[PBE0] quartz (SiO2) (P3221, no. 154), sulfur–nitrogen defect pair (SO–NO): binding energy (positive if bound) for N_O^× + S_O^• → (N_O-S_O)^• = 1.79 eV, binding energy (positive if bound) for N_O^× + S_O^× → (N_O-S_O)^× = 0.19 eV, binding energy (positive if bound) for N_O′ + S_O^× → (N_O-S_O)′ = 0.22 eV
[hybrid DFT (HSE06)] α-Al2O3 (R-3c), Ge on Al's site next to Hf on Al's site (remark: some electrons of Ge_Al–Hf_Al(-4) may be the host's own; Ge_Al–Hf_Al(-4) may not be converged; the host may rearrange around Ge_Al–Hf_Al(-4); some electrons of Ge_Al(-3) may be the host's own): binding energy (positive if bound) for Ge_Al′′′ + Hf_Al′ → (Ge_Al-Hf_Al)′′′′ = 1.34 eV
[hybrid DFT (HSE06)] monoclinic HfO2 (P21/c), Sn on Hf's site next to Ta on Hf's site: binding energy (positive if bound) for Sn_Hf^× + Ta_Hf^• → (Sn_Hf-Ta_Hf)^• = 0.10 eV, binding energy (positive if bound) for Sn_Hf′′ + Ta_Hf^• → (Sn_Hf-Ta_Hf)′ = 0.61 eV
[hybrid DFT (HSE06)] monoclinic ZrO2 (P21/c, no. 14), germanium–carbon defect pair (GeZr–CO) (remark: some electrons of C_O–Ge_Zr(-4) may be the host's own): binding energy (positive if bound) for EF at the CBM = -0.82 eV